First-principles data

Task: estimate the DFT-HSE06 result for InSbS2 (C2/m) (on the lattice of InSbSe2).
Answer: calculated lowest direct bandgap 1.224 eV